Compound & Symmetry & Theory & Remark & Mean atomic volume [Å^3/atom] \\
\hline
WTiGe$_4$ & F222 & DFT-PBEsol & - & 15.2 \\
FeCoMn4 & P21/m & PET-OMat-S (machine-learned potential) & - & 11.1 \\
Mn$_2$HfMg$_3$N$_6$ & C2/m & DFT-PBEsol & not the ground state & 9.7 \\
In$_2$CuAu$_6$ & P4$_2$/mnm & DFT-PBEsol & - & 17.2 \\
Na$_2$Te$_2$AsPO$_{10}$ & P1 & DFT-r2SCAN & - & 13.7 \\
GaPdCaSr & Amm2 & DFT-r2SCAN & - & 27.7 \\
Mg$_3$S$_2$Se & Cm & DFT-HSE06 & - & 23.8 \\
AgCuAl2Se4 & Amm2 & revTPSS & - & 23.0 \\
Rh$_5$W & P-62m & MACE-MPA-0 (machine-learned potential) & - & 14.3 \\
ZrHfO4 & I41/a & DFT-PBEsol & - & 10.9 \\
BeMgSi$_2$As$_2$P$_2$ & C2 & SCAN & - & 19.8 \\
Al$_5$Cu$_2$Ag$_2$Ni & Cm & DFT-PBEsol & - & 14.8 \\
NiLa$_2$Sb & Pnma & r2SCAN+rVV10 & - & 27.4 \\
MgCd3Se4 & P-43m & PET-MAD-S 1.6 (machine-learned potential) & - & 28.1 \\
Mg$_2$SrP$_2$O$_8$ & P-3 & DFT-HSE06 & - & 14.4 \\
CrV & Fd-3m & DFT-PBEsol & - & 11.9 \\